Computed values

Within PBEsol ΔSCF on HSE06 geometries, a Ga atom (bonded to 3 O at 1.85 to 1.97 Å and 1 Zn at 2.48 Å; 1.4 Å from the defect's centre; 1.1 Å into the amorphous In3GaZn2O8 from the interface) at an O vacancy (charge 0; 0.5 Å into the amorphous In3GaZn2O8 from the interface) in a stack of HfO2 on In3GaZn2O8 (both amorphous) (remark: atoms' shifts narrowly missed their lab check; one small model of the interface) is found to have a core-level Ga 2p binding-energy shift (relative to the mean line inside the amorphous In3GaZn2O8 without the defect) of -0.21 eV, an initial-state part of the Ga 2p shift (relative to the mean line inside the amorphous In3GaZn2O8 without the defect) of 0.35 eV and a final-state (screening) part of the Ga 2p shift (relative to the mean line inside the amorphous In3GaZn2O8 without the defect) of -0.56 eV.
An O atom (bonded to 2 Si at 1.63 to 1.64 Å with an angle of 127°; 2.4 Å from the defect's centre; 2.3 Å into the amorphous SiO2 from the interface at the C face (000-1) of 4H-SiC) at an O vacancy (charge 0; 1.5 Å into the amorphous SiO2 from the interface at the C face (000-1) of 4H-SiC) in a stack of nitrided SiO2 on the 4H-SiC{0001} faces was studied in HSE06 (remark: one small model of the interface), where its intrinsic-atomic-orbital (IAO) charge of O (ground state) equals -0.91 e.